At the rev-vdW-DF2 level, the band of the Mo-O stretch of O bonded to Mo and Si (mixed with the Si-O stretch of O bonded to Mo and Si; one mode per cell) at the reacting site after the step O-H* + MoO2Cl2 → O-MoO2Cl* + HCl on Si0.5Ge0.5(100), with OH on each dimer's Si and H on its Ge, on alternate sides of the row (1.2 nm² cell) (remark: not checked against measurements; one random arrangement of the alloy; the product may have lower forms) shows an infrared intensity (per cell, field normal to the surface) of 110 km/mol.